First-principles data

| Formula | Method | Remark | 300 °C reverse rate constant per site at unit coverages, log10(k/s⁻¹) |
|---|---|---|---|
| surface step AlH₃Cl* + ScCl₂* → AlH₂Cl* + ScHCl₂* on the Al/Sc-terminated (111) face of Al₃Sc | harmonic transition-state theory on r2SCAN+rVV10//rev-vdW-DF2 | the same calculation in rev-vdW-DF2 missed its lab check on barriers; the barrier may be too low, as DFT didn't follow the whole path | 9.6 |